Calculated properties

Sc$_{4}$C$_{3}$ (space group I-43d, No. 220) / HSE06 / a-axis lattice thermal conductivity at room temperature (BTE, HSE06): 11.79 W/(m·K) / κ$_{lat}$ along the b axis at room temperature from the phonon Boltzmann equation in HSE06: 11.79 W/(m·K) / phonon thermal conductivity along c at room temperature from Boltzmann transport calculations with the HSE06 hybrid functional: 11.79 W/(m·K) / Λ$_{50}$ at room temperature (phonon BTE, HSE06): 22.4 nm / orientation-averaged phonon thermal conductivity at room temperature excluding phonon-isotope scattering (BTE with the HSE06 hybrid functional): 12.48 W/(m·K) / proportion of heat-carrying phonon scattering due to 4-phonon interactions at room temperature (Peierls-Boltzmann equation, HSE06 hybrid functional): 11.2 %